{"compound": "cubic CsO4Cl", "system": "(001)-oriented surface, 16.2 Å film", "method": "LDA", "remark": "doubtful: it includes the strain energy of another functional's geometry", "γ_surf [J/m^2]": 0.12}
{"compound": "tetragonal lithium calcium orthosilicate", "space_group": "#121", "system": "(100)-oriented surface, 10.1 Å film", "method": "PET-MAD-S 1.6+D3(BJ) (machine-learned potential)", "γ_surf [J/m^2]": 1.37}
{"compound": "D019 NbCo3", "system": "(0001)-oriented surface, 6.2 Å film", "method": "PBEsol", "remark": "doubtful: it includes the strain energy of another functional's geometry", "γ_surf [J/m^2]": 3.01}
{"compound": "LaNiSi", "space_group": "I41md", "system": "(110) surface, 4.4 Å film", "method": "PET-OMAD-S (machine-learned potential)", "γ_surf [J/m^2]": 1.03}
{"compound": "rhombohedral Sn2CGe", "space_group": "#160", "system": "(11-20)-oriented surface, 3.9 Å film", "method": "PBE+D3(BJ)", "remark": "doubtful: it includes the strain energy of another functional's geometry", "γ_surf [J/m^2]": 0.67}
{"compound": "rock-salt PbSe", "space_group": "Fm-3m", "system": "(001) surface, 9.3 Å film", "method": "PBE", "γ_surf [J/m^2]": 0.22}
{"compound": "rutile tin(IV) oxide", "system": "(100)-oriented surface, 9.7 Å film", "method": "r2SCAN", "γ_surf [J/m^2]": 1.46}
{"compound": "sinoite (disilicon dinitride oxide)", "system": "(110)-oriented surface, 4.7 Å film", "method": "PBE", "γ_surf [J/m^2]": 1.76}